DFT results

[WC] (10-10) Y3RuGa3Ge2 surface (P-62m, #189), 11.9 Å thick film: work function = 2.81 eV
[PET-OMat-S (machine-learned potential)] (100) SrPtGa3 surface (I4mm, #107), 13.1 Å thick film: surface energy = 0.74 J/m²
[r²SCAN] AgAsS (Pnma, #62), As_S (q = 0), 48-atom supercell: mean outward shift of the defect site's first shell of neighbours = 0.028 Å, largest shift of a host atom = 0.102 Å
[BEEF-vdW] Sr2Pt3Zn4In (C222, #21), Ni_Zn (site 1 of 3), site fraction 1/12 (remark: doubtful: it includes the strain energy of another functional's geometry): substitution energy = 0.97 eV